{"compound": "double perovskite barium zinc tungstate", "system": "wavelength: 589", "method": "HSE06 with independent particles, at 589 nm", "HSE06 refractive index at 589 nm (for photon energies below the direct gap)": 2.15, "optical birefringence at λ = 589 nm calculated from HSE06 bands (provided ħω is below the direct bandgap)": 0.000}